Task: estimate the PBEsol result for LaFeCo in Imma, orthorhombic (remark: doubtful: it relaxed to a cell whose proportions differ from the given one's by over 8%).
Answer: ΔE<sub>f</sub> 0.01 eV/atom